{"compound": "Ti2AlO", "space_group": "#194", "method": "r²SCAN", "shear modulus [GPa]": 109, "Young's modulus [GPa]": 268}
{"compound": "PbZn31O16Se16", "space_group": "C2", "method": "r2SCANh", "computed band gap with spin-orbit coupling [eV]": 1.48, "density [g/cm³]": 5.86, "energy above competing phases [meV/atom]": 124}
{"compound": "Ba2MoN3", "space_group": "#64", "method": "r²SCAN", "volume [Å³ per atom]": 20}
{"compound": "Al(IO3)3", "space_group": "P63", "method": "HSE06", "computed band gap [eV]": 4.9}
{"compound": "Gd2Hg", "space_group": "I4/mmm", "system": "(110) surface", "method": "RPBE", "adsorption energy of whole NH3 in RPBE [eV]": -0.59}
{"compound": "SrAg2SiS4", "space_group": "#121", "method": "r2SCAN+rVV10", "net moment [μB per atom]": 0.0}
{"compound": "GeSiSe3", "space_group": "#12", "method": "vdW-DF3-opt2", "volume [Å³ per atom]": 25}
{"compound": "HoVO3", "space_group": "#62", "method": "r2SCAN+rVV10", "density [g/cm³]": 7.95, "energy above competing phases [meV/atom]": -52}
{"compound": "Zn2AlO2N", "space_group": "#36", "method": "r2SCAN+rVV10", "energy of formation [eV per atom]": -1.7}
{"compound": "Ag4SnTe5", "space_group": "#82", "method": "r2SCAN+rVV10", "net moment [μB per atom]": 0.0}
{"compound": "In3PS3", "space_group": "#156", "method": "r2SCAN+rVV10", "density [g/cm³]": 4.59, "energy above competing phases [meV/atom]": 45, "cohesive energy [eV/atom]": 3.57, "expt.": "In3PS3 (cubic): density = 4.99 g/cm³"}
{"compound": "Sr7Nb6O21", "space_group": "#148", "system": "O_i", "method": "r²SCAN", "binding energy of one added O atom [eV]": 2.85, "volume that one added O atom takes up [Å³]": -2.4, "change of the cell's net moment with one O atom added [μB]": 0.00}